Calculated properties

According to HSE06, SrCoRuO5 in P21/c has a calculated electronic band gap of 1.96 eV.
At the HSE06 level, Na₂Sn₂S₃ in No. 12 shows a calculated electronic band gap of 1.69 eV.